Computed values

According to r²SCAN+rVV10, CaHgBr2 (space group R-3m) has a minimum calcium–bromine bond distance d_min of 2.88 Å and a minimum mercury–bromine bond distance d_min of 3.84 Å.
At the r²SCAN+rVV10 level, Cs3USe4 (space group P2/c) shows an n-type DOS effective mass of 17 m0, an effective density of states in the conduction band at room temperature of 1.8e+21 cm⁻³, an energy offset of the next same-spin conduction band of 0.00 eV, an effective mass (holes) of 11 m0, a DOS effective mass m*_DOS (holes) of 8.1 m0 and a valence-band effective DOS at room temperature of 5.8e+20 cm⁻³.
According to DFT-HSE06, Na4PbSi2Te6 (space group C2) has a calculated bandgap energy of 2.08 eV.
According to DFT-r2SCAN, the 193Ir Mössbauer spectrum of Y3Mg3IrCuGa (space group P-6) has a δ_IS (Ir, rel. to Ir metal) of 2.19 mm/s.